First-principles data

We ran DFT-HSE06 on a (11-20)-oriented Hf<sub>2</sub>PSe surface (R3m, No. 160) (3.6 Å slab) (remark: doubtful) and found that its electronic DOS in a window of about ±0.2 eV centered on the Fermi energy is 0.210 states/eV per atom. We ran LDA (VWN) on a free-standing 2D crystal of 1T-TiSSe (N = 3 layers) (remark: doubtful: the k-mesh, or the interpolation on it, may be too coarse) and found that its electronic DOS in a window of about ±0.2 eV centered on the Fermi energy is 0.272 states/eV per atom. We ran DFT-HSE06 on a (100)-oriented Rh<sub>3</sub>RuHf<sub>4</sub> surface (I4/mmm, No. 139) (6.8 Å slab) and found that its electronic DOS in a window of about ±0.2 eV centered on the Fermi energy is 0.607 states/eV per atom. We ran DFT-HSE06 on a (11-20)-oriented GaV<sub>4</sub>GeC<sub>2</sub> surface (P-6m2, No. 187) (5.9 Å slab) and found that its electronic DOS in a window of about ±0.2 eV centered on the Fermi energy is 0.463 states/eV per atom. When a (110)-oriented IrCr<sub>5</sub> surface (P4/mmm, No. 123) (8.0 Å slab) is calculated with DFT-PBEsol (remark: doubtful), the electronic DOS in a window of about ±0.2 eV centered on the Fermi energy is 1.188 states/eV per atom, the spin polarization P close to the Fermi level is 19.60 % and the max. atomic spin moment m<sub>s</sub> is 1.595 μ_B. We ran DFT-HSE06 on a (010)-oriented Ga<sub>4</sub>Sc<sub>2</sub>La surface (Immm, No. 71) (8.3 Å slab) and found that its electronic DOS in a window of about ±0.2 eV centered on the Fermi energy is 0.668 states/eV per atom. When a (100)-oriented Mn<sub>2</sub>HfP<sub>2</sub> surface (I4/mmm, No. 139) (7.6 Å slab) is calculated with DFT (LDA), the electronic DOS in a window of about ±0.2 eV centered on the Fermi energy is 0.857 states/eV per atom, the spin polarization P close to the Fermi level is -23.78 % and the max. atomic spin moment m<sub>s</sub> is 1.130 μ_B. When a (101)-oriented Al<sub>2</sub>Zn<sub>4</sub>Ca surface (I4/mmm, No. 139) (4.1 Å slab) is calculated with vdW-DF3-opt2, the electronic DOS in a window of about ±0.2 eV centered on the Fermi energy is 0.554 states/eV per atom.